Calculated properties

Within PBE, the (11-20) surface of CaGa2As2 in R-3m (8.1 Å film) is found to have an ionization potential of 3.73 eV.